Simulation summary

Task: estimate the r2SCAN result for 193Ir Mössbauer spectroscopy of BaCuIr2 (R3m).
Answer: mean isomer shift δ with respect to metallic iridium 1.72 mm/s

Q: What does r2SCAN give for the 193Ir Mössbauer spectrum of Y5Ir4Au (P4/mmm)?
A: The mean isomer shift δ with respect to metallic iridium is 1.46 mm/s.

Q: What does r2SCAN give for 193Ir Mössbauer spectroscopy of CaCuIrO5 (P-1)?
A: The mean isomer shift δ with respect to metallic iridium is 0.66 mm/s.

Task: estimate the r2SCAN result for 193Ir Mössbauer spectroscopy of Ir2MnRh (I-4m2).
Answer: mean isomer shift δ with respect to metallic iridium 0.54 mm/s